DFT results

We ran r2SCAN on orthorhombic Ba2Sn3Sb in Fmmm and found that its DOS at the Fermi level (SOC included) is 0.42 per eV per atom.
We ran r2SCAN on tetragonal TaNb2Ru in P4/mmm and found that its DOS at the Fermi level (SOC included) is 0.45 per eV per atom and its cohesive energy including spin-orbit coupling is 6.80 eV per atom.
We ran r2SCAN on tetragonal Nb5Au4Si4 in I4/m and found that its DOS at the Fermi level (SOC included) is 0.41 per eV per atom.
We ran r²SCAN+rVV10 on monoclinic Ce4C2IBr4 in C2/m and found that its DOS at the Fermi level (SOC included) is 0.16 per eV per atom.
We ran r2SCAN on cubic YPt4In in F-43m and found that its DOS at the Fermi level (SOC included) is 0.49 per eV per atom.
When YHf4Ru5 in P4/mmm is calculated with r2SCAN, the DOS at the Fermi level (SOC included) is 0.22 per eV per atom and the cohesive energy including spin-orbit coupling is 6.65 eV per atom.
When monoclinic Pt2GeSi2 in P21/m is calculated with r2SCAN, the DOS at the Fermi level (SOC included) is 0.32 per eV per atom.
We ran r²SCAN+rVV10 on orthorhombic LaSn2Sb2 in Cmcm and found that its DOS at the Fermi level (SOC included) is 0.32 per eV per atom.
We ran r²SCAN+rVV10 on orthorhombic Ca3In2Bi4 in Pnnm and found that its DOS at the Fermi level (SOC included) is 0.10 per eV per atom.
We ran r2SCAN on monoclinic La3Au2Sn2 in C2/m and found that its DOS at the Fermi level (SOC included) is 0.81 per eV per atom.
We ran r²SCAN+rVV10 on monoclinic Sr6Bi2PS in P21/c and found that its DOS at the Fermi level (SOC included) is 0.31 per eV per atom.
We ran r2SCAN on La2ZrAu3Al4 in P-4m2 and found that its DOS at the Fermi level (SOC included) is 0.51 per eV per atom.